compound & space group & functional & remark & result \\
\hline
ZrSnO$_{4}$ & P2/c & r2SCAN meta-GGA & - & electron self-trapping energy 0.28 eV; electron polaron level below the CBM 1.45 eV \\
hexagonal BaAl$_{2}$O$_{4}$ & P6$_{3}$ & r2SCAN meta-GGA & no self-trapped carrier was found & electron self-trapping energy 0.00 eV \\